Computed values

At the rev-vdW-DF2 level, a two-dimensional crystal of TaMoSe4 (Cm, No. 8) (1-layer slab) shows a VBM depth below vacuum of 5.5 eV.
At the PBEsol level, a neutral O interstitial in Ba2Au3Si (Pmm2) (24-atom cell) shows an average DOS within approximately ±0.4 eV of the Fermi level of 0.420 states/eV per atom.
At the r²SCAN+rVV10 level, a neutral Zr-on-Hf antisite (site 1 of 2) in Hf2ZrTiS8 (P3m1) (36-atom cell, from the pure elements) shows a defect formation enthalpy ΔHf of 0.0 eV.
According to HSE06, the (001) face of Sc4FeBi (C2/c, No. 15) (film thickness 7.7 Å) has an average DOS within approximately ±0.2 eV of the Fermi level of 0.603 states/eV per atom.
At the r²SCAN+rVV10 level, Cr substituting for Hf in cubic Hf3N4 (I-43d) (1 in 12) shows a ΔE_sub of 4.4 eV.
At the HSE12s level, a substitutional Cd impurity at the Mg site (14-fold site) in Mg3Ag4Al (I4/mmm, No. 139) (site fraction 1/15) shows an average DOS within approximately ±0.4 eV of the Fermi level of 0.213 states/eV per atom.
At the vdW-DF2 level, a substitutional Pt impurity at the Co site in Co2HfSi2 (I4/mmm, No. 139) (site fraction 1/10) shows an average DOS within approximately ±0.4 eV of the Fermi level of 0.628 states/eV per atom.
At the PBEsol level, YInBi2 (P4/mmm, No. 123) shows a formation enthalpy of -0.5 eV/atom.
At the rVV10 level, a substitutional C impurity at the S site (2-fold site) in stibnite Sb2S3 (site fraction 1/24) (remark: doubtful) shows a net spin magnetisation per cell of 0.225 Bohr magnetons and a max. atomic spin moment ms of 0.281 Bohr magnetons.
According to BLYP, the (010) surface of TiWB2 (Pmc21) (9.0 Å film) has an average DOS within approximately ±0.2 eV of the Fermi level of 0.523 states/eV per atom.
At the PBEsol+D3 level, the (010) face of LiSrAs (Pnma, No. 62) (film thickness 11.2 Å) shows a calculated band gap of 1.2 eV.
According to optPBE-vdW, a substitutional In impurity at the Zn site in Sc2ZnO4 (Fd-3m, No. 227) (site fraction 1/4) has a ΔE_sub of 1.4 eV.
At the r²SCAN+rVV10 level, Ti4Mo (I4/m, No. 87) shows an average DOS within approximately ±0.2 eV of the Fermi level of 1.488 states/eV per atom.
At the HSE06 level, the (101) face of HfVAu4 (P4/mmm, No. 123) (film thickness 12.8 Å) shows an average DOS within approximately ±0.2 eV of the Fermi level of 0.354 states/eV per atom, a spin polarisation near the Fermi level of -1.22 % and a max. atomic spin moment ms of 2.597 Bohr magnetons.
According to mBEEF, BaYNO (Pca2_1, No. 29) (remark: doubtful) has a hole effective mass (harmonic mean over directions) of 1.599 m_e.
At the MACE-MPA-0+D3(BJ) (machine-learned potential) level, the neutral I self-interstitial in Sr4GeTeI2 (P2/m, No. 10) (32-site supercell, all Δμ = 0 relative to the elemental phases) shows a defect formation enthalpy ΔHf of -1.6 eV.
According to PBEsol, the (11-20) face of TlAsF6 (R-3, No. 148) (film thickness 7.6 Å) has a VBM depth below vacuum of 8.9 eV.
At the HSE06 level, the (101) face of Rb2TeO2F4 (I4/m, No. 87) (film thickness 5.1 Å) shows a surface energy σ of 0.1 J/m².
According to PBEsol, Fe4Co3PtNi2 (Amm2, No. 38) has an average DOS within approximately ±0.4 eV of the Fermi level of 1.122 states/eV per atom, a spin polarisation near the Fermi level of -26.38 % and a max. atomic spin moment ms of 2.720 Bohr magnetons.
At the EAM (force field) level, PdAuAg (C2, No. 5) shows a volume per atom of 16 Å³/atom.
According to MACE-MPA-0 (machine-learned potential), the (10-10) face of rhombohedral Ni3Se2 (film thickness 6.9 Å) has a surface energy σ of 0.8 J/m².
At the HSE06 level, a thin (110)-oriented layer of Ru3PtGeSi3 (thickness ≈ 11 Å, Ga substituted for the outermost Si) shows a calculated band gap of 0.0 eV.
According to r2SCAN, a substitutional Pb impurity at the Sn site (site 5 of 7) in Ni6Sn7Bi (Pm, No. 6) (site fraction 1/14) has a ΔE_sub of 0.5 eV.
According to r2SCAN, the (100) face of NaMg2AlS4 (I-42m, No. 121) (film thickness 6.0 Å) has a surface energy σ of 0.8 J/m².